compound; system; functional; remark; C_Q (e²qQ/h) of ²H [MHz]; quadrupole asymmetry parameter η
low-density amorphous InGaZnO4 (5.53 g/cm³); "H atom (of a hydroxyl; nearest O at 0.986 and 1.96 Å; its O has Ga at 1.94 Å (which has 4 O), Zn at 2.08 Å (4 O), Zn at 2.11 Å (4 O)) at interstitial H (charge +1; as a hydroxyl; nearest metals Zn at 2.5 Å, Ga at 2.5 Å, Zn at 2.5 Å, Ga at 2.7 Å and Zn at 3.0 Å)"; r2SCAN; "such values missed their lab check, which had only other elements; a learned potential made the glass"; 0.234; 0.01